LiBaAl3N4 (P42/m) by G₀W₀@r²SCAN -> calculated excess of the least direct gap over the band gap by G0W0, before the exciton 0.15 eV